First-principles data

r2SCAN meta-GGA run on Hf2SiAs3 [P-4m2], Zr substituting for Hf, 25% Zr finished: lattice constant a = 3.650 Å, lattice constant c = 8.196 Å, mean distance from the doped site to its 9 nearest neighbours = 2.813 Å, change in volume per atom = 0.828 %
DFT (PBE) run on ZnTe [F-43m], Al substituting for Zn, 12.5% Al finished: lattice constant a = 6.236 Å, mean distance from the doped site to its 4 nearest neighbours = 2.729 Å, change in volume per atom = 2.792 %
DFT (PBEsol) run on trigonal SnSi5C6 [P3m1], B atom occupying a C lattice site (site 6 of 6), 1 in 24 finished: lattice constant a = 3.154 Å, lattice constant c = 15.68 Å, mean distance from the doped site to its 4 nearest neighbours = 2.048 Å, change in volume per atom = 0.429 %
DFT (PBE) run on hexagonal tungsten molybdenum nitride (WMoN2) [P6_3/mmc] finished: lattice constant a = 2.857 Å, lattice constant c = 11.53 Å
r2SCAN meta-GGA run on orthorhombic intermetallic Ta2NbWMo2 [Cmm2], Sn atom occupying a Nb lattice site, 1 in 4 finished: lattice constant a = 3.224 Å, lattice constant b = 4.629 Å, lattice constant c = 13.55 Å, mean distance from the doped site to its 8 nearest neighbours = 2.831 Å, change in volume per atom = 0.821 %
rev-vdW-DF2 run on rhombohedral PtSiCSn [R3m], As atom occupying a Sn lattice site (3-fold site), 25% As finished: lattice constant a = 3.247 Å, lattice constant c = 41.69 Å, mean distance from the doped site to its 3 nearest neighbours = 2.073 Å, change in volume per atom = -3.262 %
DFT-LDA run on rhombohedral InGaAsSb [R3m], Sn atom occupying an As lattice site, under +1.5% of biaxial strain in the (0001) plane (on the ordered crystal's own axes), 1 in 7 finished: lattice constant a = 4.332 Å, lattice constant c = 21.17 Å, mean distance from the doped site to its 4 nearest neighbours = 2.687 Å, change in volume per atom = 0.967 %
DFT (PBEsol) run on cubic cesium titanium chloride (Cs2TiCl6) [Fm-3m], S atom occupying a Cl lattice site, 1 in 24 finished: lattice constant a = 10.18 Å, mean distance from the doped site to its nearest neighbour = 2.293 Å, change in volume per atom = 0.141 %
DFT (PBE) run on hexagonal MoP finished: lattice constant a = 3.241 Å, lattice constant c = 3.194 Å, density = 7.252 g/cm³, mean distance to the nearest neighbour = 2.460 Å, shortest distance between two atoms = 2.460 Å [measured: a = 3.23 Å (hP2), density = 7.34 g/cm³ (hexagonal, 298 K)]
DFT (PBE) run on rhombohedral titanium nickel oxide (Ti3NiO6) [R3], Mg atom occupying a Ti lattice site (site 3 of 3), 1 in 12 finished: lattice constant a = 5.071 Å, lattice constant c = 14.06 Å, mean distance from the doped site to its 6 nearest neighbours = 2.111 Å, change in volume per atom = -0.018 %
PBE+D3(BJ) run on monoclinic WReS2Te2 [Pm] finished: lattice constant a = 5.622 Å, lattice constant b = 3.267 Å, lattice constant c = 6.960 Å, density = 9.089 g/cm³, mean distance to the nearest neighbour = 2.489 Å, β of the conventional cell = 99.82 °
r2SCAN+D3(BJ) run on monoclinic Sn2S3Se [Cm] finished: lattice constant a = 13.66 Å, lattice constant b = 3.702 Å, lattice constant c = 6.404 Å, density = 4.789 g/cm³, mean distance to the nearest neighbour = 2.592 Å, β of the conventional cell = 117.9 °
DFT (PBEsol) run on SnSi7C8 [R3m], N substituting for C (site 7 of 8), 4.17% N finished: lattice constant a = 3.132 Å, lattice constant c = 61.88 Å, mean distance from the doped site to its 4 nearest neighbours = 2.018 Å, change in volume per atom = -0.555 %
DFT (PBEsol) run on orthorhombic intermetallic Hf4Zr3Sn [Pmm2] finished: lattice constant a = 3.192 Å, lattice constant b = 10.07 Å, lattice constant c = 5.418 Å
DFT (PBEsol) run on Zn3SSe2 [Cmc21] finished: lattice constant a = 11.74 Å, lattice constant b = 6.777 Å, lattice constant c = 6.424 Å, density = 5.016 g/cm³, mean distance to the nearest neighbour = 2.362 Å, shortest distance between two atoms = 2.323 Å
r2SCAN+D3(BJ) run on monoclinic NbSeSBr2 [C2/m] finished: lattice constant a = 6.645 Å, lattice constant b = 11.55 Å, lattice constant c = 6.877 Å, density = 4.886 g/cm³, mean distance to the nearest neighbour = 2.458 Å, β of the conventional cell = 110.5 °
DFT (PBEsol) run on trigonal Ga2PSb [P3m1], Te atom occupying a Sb lattice site, 1 in 9 finished: lattice constant a = 4.078 Å, lattice constant c = 6.733 Å, mean distance from the doped site to its 4 nearest neighbours = 2.681 Å, change in volume per atom = 0.421 %
DFT (PBEsol) run on Ta2O5 [Pmmn], Hf substituting for Ta, 12.5% Hf finished: lattice constant a = 3.859 Å, lattice constant b = 13.09 Å, lattice constant c = 3.883 Å, mean distance from the doped site to its 6 nearest neighbours = 2.059 Å, change in volume per atom = 1.331 %
r2SCAN meta-GGA run on ilmenite-type ZnTiO3 [R-3], vanadium atom occupying a Ti lattice site, 1 in 8 finished: lattice constant a = 5.063 Å, lattice constant c = 13.87 Å, mean distance from the doped site to its 6 nearest neighbours = 1.951 Å, change in volume per atom = -0.363 %
DFT-LDA run on TiCu [P4/nmm], under -1.5% of biaxial strain in the (001) plane finished: lattice constant a = 2.997 Å, lattice constant c = 5.888 Å [measured: unstrained TiCu (θ-TiCu, P4/nmm): a = 3.118, c = 5.921 Å]
r2SCAN meta-GGA run on tetragonal Sn2GeSi5 [P-42m], Ga atom occupying a Ge lattice site, 1 in 4 finished: lattice constant a = 5.735 Å, lattice constant c = 5.781 Å, mean distance from the doped site to its 4 nearest neighbours = 2.433 Å, change in volume per atom = 0.019 %
DFT (PBEsol) run on rhombohedral titanium tantalum niobium carbide (Ti2Ta3Nb2C7) [R3m] finished: lattice constant a = 3.119 Å, lattice constant c = 53.33 Å
DFT (PBEsol) run on rock-salt PbTe [Fm-3m], Sb substituting for Pb, 12.5% Sb finished: lattice constant a = 6.414 Å, mean distance from the doped site to its 6 nearest neighbours = 3.139 Å, change in volume per atom = -1.008 %
DFT (PBE) run on rhombohedral hafnium titanium nitride (Hf3Ti2N5) [R-3m], C atom occupying a N lattice site (site 2 of 3), 20% C finished: lattice constant a = 3.165 Å, lattice constant c = 38.27 Å, mean distance from the doped site to its 6 nearest neighbours = 2.264 Å, change in volume per atom = 1.550 %
DFT (PBEsol) run on monoclinic strontium zinc antimonide (Sr3Zn4Sb4) [C2/m] finished: lattice constant a = 8.882 Å, lattice constant b = 15.30 Å, lattice constant c = 4.971 Å
DFT (PBE) run on orthorhombic indium antimonide (InSb) [Cmcm], Sn atom occupying an In lattice site (next to 6 Sb), 1 in 12 finished: lattice constant a = 6.153 Å, lattice constant b = 6.222 Å, lattice constant c = 18.42 Å, mean distance from the doped site to its 6 nearest neighbours = 3.143 Å, change in volume per atom = -0.338 %
r2SCAN meta-GGA run on trigonal cadmium mercury sulfide (Cd5HgS6) [P3m1] finished: lattice constant a = 4.174 Å, lattice constant c = 20.36 Å
DFT (PBE) run on Zn6S5Te [Cm] finished: lattice constant a = 20.44 Å, lattice constant b = 3.940 Å, lattice constant c = 6.817 Å
DFT (PBE) run on triclinic InGa5As2Sb4 [P1] finished: lattice constant a = 4.339 Å, lattice constant b = 7.524 Å, lattice constant c = 11.49 Å
rev-vdW-DF2 run on trigonal PbBrI [P3m1] finished: lattice constant a = 4.495 Å, lattice constant c = 6.639 Å, density = 5.919 g/cm³, mean distance to the nearest neighbour = 3.127 Å, mean spacing of the layers = 6.639 Å
r2SCAN meta-GGA run on CdZn2S3 [I-4m2] finished: lattice constant a = 3.902 Å, lattice constant c = 16.84 Å
DFT (PBEsol) run on orthorhombic intermetallic TiZr [Pmmn] finished: lattice constant a = 3.041 Å, lattice constant b = 4.879 Å, lattice constant c = 5.295 Å, density = 5.880 g/cm³, mean distance to the nearest neighbour = 2.972 Å, shortest distance between two atoms = 2.972 Å